Simulation summary

BN [F-43m] (+2% biaxial strain in the (001) plane, other dimensions held) was studied in non-SCC DFTB (tight binding), where its direction-averaged hole mass m$_{h}$ (harmonic mean) equals 0.641 m_e, its ΔE vs. the undeformed cell equals 10.70 meV per atom and its average in-plane stress (σ$_{xx}$ + σ$_{yy}$)/2 (tensile > 0) equals 12.87 GPa.
Within PET-OMAD-S (machine-learned potential), Sc4Bi3Sb [Pm-3m] is found to have a Voigt–Reuss–Hill shear modulus of 35.65 GPa, a VRH Young's modulus of 90.03 GPa, a highest phonon frequency at q = 0 for the cell used in the calculation of 201.5 cm-1, a ScSb–ScBi mixing energy (Fm-3m endmembers as reference) of 2.028 meV per atom, a Poisson's ratio (Voigt–Reuss–Hill average) of 0.263 and a longitudinal acoustic velocity (polycrystalline average) of 3.841 km s⁻¹.
In experiments on Fe (Im-3m), the bulk modulus is 170 GPa (293 K). Within PET-OMAD-S (machine-learned potential), Fe [Fm-3m] is found to have a compression modulus of 300 GPa.
Within PBEsol, zinc-blende ZnS [F-43m] (+1% biaxial strain in the (001) plane) (remark: doubtful) is found to have a lattice strain perpendicular to the (001) planes of -1.240 %.
w-InN (+3% biaxial strain in the (0001) plane) was studied in PET-MAD-S 1.6 (machine-learned potential), where its ΔE vs. the undeformed cell equals 20.82 meV per atom and its average in-plane stress (σ$_{xx}$ + σ$_{yy}$)/2 (tensile > 0) equals 6.826 GPa.
As measured, CdSe (α, P63mc) at ambient pressure has a band gap of 1.74 eV (298 K). wurtzite CdSe [P6$_{3}$mc] (at 2 GPa) was studied in HSE06, where its theoretical band-gap energy equals 1.40 eV.
In experiments on ZnTe (F-43m), the shear modulus is 23.5 GPa, the Young's modulus is 64 GPa (zincblende, isotropic polycrystal average), the C11 is 71.3 GPa (300 K), the C12 is 40.78 GPa (cubic, single crystal, 298 K, constant E) and the C44 is 31.3 GPa (B3, single crystal, 295 K). Within PET-OMAD-S (machine-learned potential), ZnTe [F-43m] is found to have a Voigt–Reuss–Hill shear modulus of 23.49 GPa, a VRH Young's modulus of 60.78 GPa, a stiffness matrix element C11 of 68.95 GPa, a stiffness matrix element C12 of 39.18 GPa, a stiffness matrix element C44 of 31.90 GPa and a highest phonon frequency at q = 0 for the cell used in the calculation of 183.9 cm-1.
Ge$_{2}$Si [I4$_{1}$/amd] (+3% biaxial strain in the (001) plane, other dimensions held) was studied in PBEsol, where its ⟨d$_{NN}$⟩ equals 2.459 Å, its minimum distance from Ge to its nearest neighbors equals 2.459 Å and its longest Ge–neighbour distance in the first coordination sphere equals 2.500 Å.